DFT results

FrCsAgScCl6 (#216); r2SCAN+rVV10+SOC; hole eff. mass (directional harmonic avg.): 0.961 m_e
Ga2AlIn2As5 (#160); TM; hole eff. mass (directional harmonic avg.): 0.111 m_e